Simulation summary

compound; space group; system; theory; remark; result
cubic dysprosia; -; Zr on the Dy site, substitutional site 8a, coordination number 6 with O ligands, mean bond length at the site 2.28 Å; DD-RSH-CAM; "a lower state may be missing; this method missed its lab check on levels"; luminescence band width at 300 K for capture of a hole by the defect with charge 0 0.70 eV
α-silicon nitride; P31c, trigonal; Cr on the Si site, Wyckoff 6c, CN = 4 (N), d_avg = 1.74 Å; hybrid DFT (HSE06); this method missed its lab check on levels; luminescence band width at 300 K for capture of an electron by the defect with charge 0 0.75 eV
zinc-blende aluminum arsenide; F-43m, cubic; K on the Al site; hybrid DFT (HSE06); "may be too deep; not converged with the cell's size"; luminescence band width at 300 K for capture of an electron by the defect with charge 0 0.41 eV
ZnInGaO4; R3m; Y on In's site; DD-RSH-CAM; "not converged with the cell's size; the carriers may be the host's own; a charge may not be stable"; luminescence band width at 300 K for capture of an electron by the defect with charge +1 0.68 eV
sapphire (aluminum oxide); -; Gd on the Al site; hybrid DFT (HSE06); a charge may not be stable; luminescence band width at 300 K for capture of an electron by the defect with charge +1 0.90 eV
B-Ta2O5; C2/c; Er on Ta's site; DD-RSH-CAM; -; luminescence band width at 300 K for capture of an electron by the defect with charge -1 0.81 eV
sphalerite zinc telluride; -; B on the Te site; hybrid DFT (HSE06); -; luminescence band width at 300 K for capture of an electron by the defect with charge -1 0.32 eV
CuAu-ordered Ga0.5Al0.5As; -; Ru on the Al site, atomically ordered alloy; hybrid DFT (HSE06); -; luminescence band width at 300 K for capture of an electron by the defect with charge +1 0.25 eV
ZrSiO4; I41/amd; interstitial Li; hybrid DFT (HSE06); "a lower state may be missing; this method missed its lab check on levels"; luminescence band width at 300 K for capture of a hole by the defect with charge 0 0.69 eV
wurtzite aluminum nitride; P6_3mc, hexagonal; Sr on the Al site; hybrid DFT (HSE06); "a lower state may be missing; not checked against measurements"; luminescence band width at 300 K for capture of an electron by the defect with charge 0 0.62 eV
4H-silicon carbide; -; F on the C site, Wyckoff 2b site, 4-fold coordinated by Si, mean neighbour distance 1.88 Å; DD-RSH-CAM; a charge may not be stable; luminescence band width at 300 K for capture of an electron by the defect with charge +2 0.48 eV
silicon carbodiimide nitride (Si2CN4); Aea2, orthorhombic; S on the N site, Wyckoff 8b site, 1-fold coordinated by C, mean neighbour distance 1.21 Å; hybrid DFT (HSE06); this method missed its lab check on levels; luminescence band width at 300 K for capture of an electron by the defect with charge +1 0.94 eV
ordered Ge0.25Si0.75; P-4m2, tetragonal; Mn on the Ge site, atomically ordered alloy; hybrid DFT (HSE06); this method missed its lab check on levels; luminescence band width at 300 K for capture of a hole by the defect with charge -1 0.20 eV
rutile TiO2; P42/mnm; Pd on Ti's site; hybrid DFT (HSE06); a charge may not be stable; luminescence band width at 300 K for capture of a hole by the defect with charge -1 0.70 eV
ordered In0.125Al0.875N; Cm, monoclinic; Co on the Al site, ordered alloy, Wyckoff position 4b, coordinated by 4 N at an average distance of 1.89 Å; DD-RSH-CAM; this method missed its lab check on levels; luminescence band width at 300 K for capture of an electron by the defect with charge 0 0.62 eV
zinc-blende InP; F-43m; Ru on In's site; DD-RSH-CAM; -; luminescence band width at 300 K for capture of a hole by the defect with charge 0 0.27 eV
ordered In0.75Al0.25As; P-43m, cubic; Ta on the Al site, atomically ordered alloy; hybrid DFT (HSE06); -; luminescence band width at 300 K for capture of an electron by the defect with charge +2 0.18 eV
ordered Hf0.5Zr0.5O2; Cmmm, orthorhombic; W on the Zr site; hybrid DFT (HSE06); -; luminescence band width at 300 K for capture of a hole by the defect with charge +1 0.74 eV
Si2ON2; Cmc21; interstitial Ta; hybrid DFT (HSE06); "a lower state may be missing; a charge may not be stable; this method missed its lab check on levels"; luminescence band width at 300 K for capture of a hole by the defect with charge +1 0.65 eV
ScAl7N8; Cm; Ni on Al's site, an ordered alloy, on the 2a site with 4 N neighbours at a mean 1.91 Å; hybrid DFT (HSE06); this method missed its lab check on levels; luminescence band width at 300 K for capture of an electron by the defect with charge 0 0.60 eV
cubic yttria; Ia-3, cubic; Zr on the Y site, substitutional site 8a, coordination number 6 with O ligands, mean bond length at the site 2.28 Å; DD-RSH-CAM; "a lower state may be missing; this method missed its lab check on levels"; luminescence band width at 300 K for capture of a hole by the defect with charge 0 0.71 eV
monoclinic ZrO2; P21/c; Re on Zr's site; DD-RSH-CAM; -; luminescence band width at 300 K for capture of a hole by the defect with charge 0 0.77 eV
wurtzite BeO; P63mc; Ti on Be's site; DD-RSH-CAM; this method missed its lab check on levels; luminescence band width at 300 K for capture of a hole by the defect with charge 0 0.88 eV
zinc-blende GaP; F-43m; Ta on Ga's site; hybrid DFT (HSE06); -; luminescence band width at 300 K for capture of an electron by the defect with charge +1 0.21 eV